DFT (r2SCAN) predicts that Au2BaSi2Sr (space group P-6m2, no. 187) has a calculated band gap of 0.00 eV.
hybrid DFT (HSE06) predicts that K3NaS2Se2Zr (space group Cmm2, no. 35) has a calculated band gap of 3.42 eV.
revTPSS gives Cu6Ti2W (space group P6/mmm, no. 191) (at 4.5 GPa) a calculated band gap of 0.00 eV.
HSE03 gives CrPt5 (space group Pm, no. 6) (+1.2% uniaxial strain along [010]) a calculated band gap of 0.00 eV.